Calculated properties

La4AgAl (P4/mmm), neutral Ag-on-La antisite (next to 4 Ag, 1 Al and 9 La), 24-atom cell, from the pure elements; r²SCAN; formation energy E_f -0.30 eV
Ba3 O1 S2 (P-3m1), neutral O self-interstitial (O_i), 24-site supercell, all Δμ = 0 relative to the elemental phases; AM05; formation energy E_f -1.09 eV
Ba2SrHf2O7 (I4/mmm), neutral Sr-on-Hf antisite, 24-atom cell, from the pure elements; r²SCAN+D3(BJ)-ATM (remark: doubtful: it includes the strain energy of another functional's geometry); formation energy E_f 9.97 eV
Sr2Ir4SnSb3 (P-4m2), neutral Sr vacancy, 30-atom cell, from the pure elements; r²SCAN; formation energy E_f 3.66 eV